Calculated properties

Task: estimate the rev-vdW-DF2 result for the band of the Hf-Cl stretch of Cl bonded to Hf (the lower in wavenumber of 2 such; one mode per cell) at the reacting site after the step Si-O-H* + HfCl4 → Si-O-HfCl3* + HCl (earlier: SiCl4 binds at O-H and loses Cl as HCl, then H2O replaces the grafted group's Cl with OH, releasing HCl (three times)) on α-cristobalite SiO2(101) with 4.9 single silanols per nm² (1.6 nm² cell) (remark: such values missed their lab check in r2SCAN+rVV10; the product may have lower forms; less sure, as it couples to atoms that were held).
Answer: harmonic frequency 314 1/cm

Q: What does rev-vdW-DF2 give for the band of the twist of CH2 bonded to C and Ru (mixed with the rock of CH2 bonded to C and Ru; the higher in wavenumber of 2 such; one mode per cell) at the reacting site after the step Ru(dmbd)(CO)3 → Ru(dmbd)(CO)2* + CO* (dmbd = 2,3-dimethylbutadiene) on bare Mo(110) (1.1 nm² cell) (remark: such values missed their lab check in r2SCAN+rVV10; the product may have lower forms)?
A: The harmonic frequency is 775 1/cm.

Q: What does PBEsol give for the band of the bend of OH bonded to Ga and In (the 3rd highest in wavenumber of 3 such; 2 modes per cell) at the reacting site before the step O-H* + AlMe3 → O-AlMe2* + CH4 on amorphous InGaZnO4 surface with 6.9 OH groups per nm² (cell area 1.2 nm²) (remark: such values missed their lab check in r2SCAN+rVV10; one small patch, and a learned potential made the glass)?
A: The intensity-weighted band centre (harmonic) is 809 1/cm.

Q: What does HSE06 at r²SCAN's lattice give for the H_i-Ti_Hf complex in ferroelectric orthorhombic HfO2 (charge -3, C1 symmetry, local vibrational mode: the 3rd highest of 3)?
A: The harmonic vibrational frequency is 1091 1/cm.

Q: What does RPBE at r²SCAN's lattice give for the Ga_i-B_Ga complex in hexagonal GaN (charge 0, Cs symmetry, local vibrational mode: the highest of 4, mainly a stretch of N-B)?
A: The harmonic vibrational frequency is 1531 1/cm.

Task: estimate the r2SCAN result for the H_i-V_Te complex in cubic ZnTe (F-43m) (charge +1, C2v symmetry, local vibrational mode: the 2nd highest of 4 found about its light atoms, a bend or wag of H across its bonds to Zn and Zn).
Answer: harmonic vibrational frequency 731 1/cm, harmonic mode frequency ω (64-site supercell, Brillouin zone sampled at one point) 739 1/cm and harmonic vibrational frequency of the deuterated defect (H → D) 521 1/cm

Q: What does r²SCAN+rVV10 give for the band of the rock of GeH2 bonded to two Ge (mixed with the rock of GeH3 bonded to Ge; one mode per cell) at the reacting site after the step Ge2H6(g) → Ge2H5* + H* (at the two atoms of one dimer (bare Ge and bare Ge)) on otherwise H-passivated Si(001)-(2×1) surface (cell area 2.4 nm²) (remark: the product may have lower forms)?
A: The harmonic frequency is 311 1/cm and the harmonic frequency of the deuterated isotopologue (D replacing H) is 236 1/cm.

Q: What does rev-vdW-DF2 give for the band of the torsion of SH bonded to Ge (one mode per cell) at the reacting site before the step S-H* + HfCl4 → S-HfCl3* + HCl on Ge(100)-(2×1):H,SH (one of each per dimer, SH at the same end of every dimer in a row) (cell area 1.3 nm²)?
A: The harmonic frequency is 308 1/cm.

Task: estimate the PBEsol result for the band of the Ru-C stretch of CH bonded to two C and Ru (mixed with the skeletal bend at CH bonded to two C and Ru; one mode per cell) at the reacting site after the step RuCp2 → Ru(C5H5)* + C5H5* on Ru(0001), with a quarter layer of O in hcp hollows (2×2) (1.0 nm² cell) (remark: such values missed their lab check in r2SCAN+rVV10; the product may have lower forms).
Answer: harmonic frequency 401 1/cm

Q: What does PBEsol give for the band of the twist of BH2 bonded to B and N (one mode per cell) at the reacting site after the step N-H* + B2H6 → N-B2H5* + H2 on β-Si3N4(0001) with 6.0 NH2 and 6.0 NH per nm² (1.5 nm² cell) (remark: such values missed their lab check in r2SCAN+rVV10; the product may have lower forms)?
A: The harmonic frequency is 879 1/cm.

Task: estimate the RPBE at r²SCAN's lattice result for the Sr_La-N_O complex in rhombohedral LaAlO3 (charge +2, C1 symmetry, local vibrational mode: the highest of 3 found about its light atoms) (remark: its lab check passed, but had no case like this).
Answer: harmonic vibrational frequency 893 1/cm

Task: estimate the HSE06 at r²SCAN's lattice result for the H_i-V_O complex in cubic Sc2O3 (Ia-3) (charge +1, C1 symmetry, local vibrational mode: the highest of 3) (remark: the H fills the vacancy).
Answer: harmonic vibrational frequency 1158 1/cm

Task: estimate the r²SCAN+rVV10 result for the band of the symmetric Pt-C stretch of CH3 bonded to Pt (one mode per cell) at the reacting site after the step Pt(MeCp)Me3 → C9H15Pt* + H* (Pt(MeCp)Me3 dissociates at a C-H bond of the ring's methyl) on Ir(111) (clean) (cell area 1.0 nm²) (remark: such values missed their lab check in r2SCAN+rVV10; the product may have lower forms).
Answer: harmonic frequency 570 1/cm and harmonic frequency of the deuterated isotopologue (D replacing H) 523 1/cm

Task: estimate the RPBE at r²SCAN's lattice result for the H_i-Zr_Al complex in w-AlN (charge -1, Cs symmetry, local vibrational mode: the 2nd highest of 3).
Answer: harmonic vibrational frequency 1495 1/cm

Task: estimate the RPBE at r²SCAN's lattice result for the Zn_Ga-N_O complex in β-Ga2O3 (C2/m) (charge +3, at a 4-fold site of Ga and a 3-fold site of O, C1 but nearly Cs symmetry, local vibrational mode: the 2nd highest of 2, an asymmetric O-N-O stretch) (remark: its lab check passed, but had no case like this; may lie within the host's longitudinal optical band).
Answer: harmonic vibrational frequency 809 1/cm

Q: What does r²SCAN+rVV10 give for the band of the symmetric Mo-F stretch of F bonded to Co and Mo (one mode per cell) at the reacting site after the step MoF6 → MoF5* + F* on Co(0001) (clean) (cell area 0.8 nm²) (remark: such values missed their lab check in r2SCAN+rVV10; the product may have lower forms)?
A: The harmonic frequency is 533 1/cm.